compound & symmetry & case & theory & remark & result \\
\hline
cubic ordered Ga$_{0.875}$Al$_{0.125}$As & F$\bar{4}$3m, cubic & I$_{As}$, ordered alloy, 16e site, 1 Al + 3 Ga neighbours at a mean 2.45 Å & HSE06 & a further charge may be stable & maximum stable charge state 2 e; lowest value of q among the stable charge states 0.00 e \\
wurtzite ZnO with Y on 8.33% of the cation sites and compensating vacancies on 4.17% of the cation sites & - & stress-free, one quasi-random Zn42Y4O48 cell, uniform polarization reversal through the layered hexagonal structure & PBEsol & the same calculation in r2SCAN+rVV10 missed its lab check; real films switch at far lower fields & E$_c$,int from the path's maximum slope, forward direction 16.1 MV/cm; intrinsic E$_c$ from the steepest slope of the path (backward) 17.3 MV/cm \\
zinc-blende ZnTe & - & Ir$_{Zn}$ & HSE06 & - & zero-phonon transition energy for hole capture by the q = -1 defect 1.33 eV; E$_{rel}$ (h⁺ capture at q = -1) 0.37 eV; average phonon energy ⟨ħω⟩ for hole trapping at a defect of charge -1 14 meV; lower bound to the Huang-Rhys S factor for hole capture at a centre in charge state -1 26.5; classical barrier height E$_b$ for nonradiative h⁺ capture at q = -1 0.63 eV; free-to-bound emission peak (radiative hole capture, initial q = -1) 0.97 eV \\
hexagonal VN & P$\bar{6}$m2, hexagonal & Li$_{V}$ & PBEsol on r2SCAN geometries & not checked against measurements & Li impurity formation energy, referenced to bulk Li and bulk V 3.13 eV \\
the gas-phase abstraction VCl4 + H → VCl3 + HCl & - & - & transition-state theory with Eckart tunneling on ωB97M-V//ωB97X-D3(BJ) & not checked against measurements & log10 of the reaction efficiency k/k$_{coll}$ at 100 °C in the high-pressure limit -3.3; log10 of the reaction efficiency k/k$_{coll}$ at 200 °C in the high-pressure limit -2.8; log10 of the reaction efficiency k/k$_{coll}$ at 300 °C in the high-pressure limit -2.5; log10 of the reaction efficiency k/k$_{coll}$ at 400 °C in the high-pressure limit -2.3 \\
added helium atom in amorphous Ta$_{36}$Si$_{14}$N$_{50}$ & - & in one cell, at the highest saddle of the easiest endless path, with nearby atoms Si 1.85, N 1.93, N 2.03, Si 2.11, Ta 2.63, Ta 2.69 Å away & r2SCAN & a learned potential made the glass & imaginary mode frequency of He, lowest of three, host atoms frozen 206 cm-1; middle of the three He normal-mode frequencies in a rigid host 706 cm-1; vibrational frequency ν$_{max}$ of He (highest of 3 modes, fixed host) 936 cm-1 \\
amorphous In-Zn oxide (In:Zn = 1:2) & - & O atom (bonded to 2 In and 2 Zn; 2.75 Å from the defect) at interstitial H (charge -1; as H on metal; nearest metals Zn at 1.6 Å, In at 1.8 Å, Zn at 2.3 Å, Zn at 3.3 Å and In at 3.4 Å) & LAK on r2SCAN geometries & such values missed their lab check; a learned potential made the glass; usually not the lowest form at this charge & ¹⁷O quadrupole coupling constant (C_Q) -3.67 MHz \\
gas-phase dissociative electron attachment e⁻ + Ti(GeH3)(NMe2)3 → Ti(NMe2)3⁻ + GeH3 & - & - & B2GP-PLYP-D3(BJ)//ωB97X-D3(BJ) & not checked against measurements; a ground state's spin is unsure & 0 K thermochemical threshold energy 2.88 eV \\
SiH$_3$-SiH$_3$ silicon cluster model with its Si-Si bond oxidized by HO$_2$⁻ in aqueous solution & - & alternative path (not the lowest found) via multi-step oxidation, 2 extra explicit waters, 1 M etchant & PBE0-D3(BJ)/SMD//B3LYP-D4 & this method missed its lab check & activation free energy at 25 °C (largest rise from the reactants or any earlier minimum) 51.4 kJ mol⁻¹ \\
Al(CH3CH(CH2)CH3)3 adsorbed on Al/Ni-terminated NiAl(110) precovered with 2.4 Me-amd per nm² & - & 1.64 nm² cell, Me-amd: N,N'-dimethylacetamidinate & r2SCAN+rVV10//rev-vdW-DF2 & the same calculation in rev-vdW-DF2 missed its lab check on clean surfaces; it may split as it lands; an adsorbed state may be short-lived; it binds differently on the clean surface & shift in adsorption energy vs. the clean surface (positive if weaker) 0.62 eV \\
hydroxylated m-HfO$_2$($\bar{1}$11) slab, 2.3 OH nm⁻² terminal and 2.3 OH nm⁻² bridging, after exchanging 4.6 OH per nm² for Cl & - & one impact of a neutral 25 eV Ar atom, incident at 0° to the surface normal, trajectory 0.71 Å from Cl (height 1.5 Å above the top) and 0.86 Å from Hf (depth 0.8 Å below the top), 0 K slab & r2SCAN molecular dynamics & an atom too slow to escape was removed all the same; one trajectory, not a mean & kinetic energy of the atoms remaining in or on the target in the last MD frame (247 fs) 5.42 eV; final potential energy gain after 247 fs 11.49 eV; final energy loss to the surrounding solid through damping after 247 fs 2.39 eV \\
clean TiN(100) surface & - & surface Ti atom (bonded to 5 N, and to Cl of the adsorbate; 0.1 Å below the adsorbate-free surface's top heavy atom; one of 2 alike) beside intact adsorbed SiMe2Cl2, surface concentration Γ = 0.86 nm⁻² & RPBE ΔSCF on r2SCAN+rVV10 geometries & its lab check passed, but had no case like this; partly dissociated, with a bond stretched by over 18%; its calibration, in a metal, may not carry over; at best metastable, as a reacted form is lower & binding energy of the Ti 2p3/2 photoemission line (zero at the Fermi level, calibrated using one measured line) 454.81 eV \\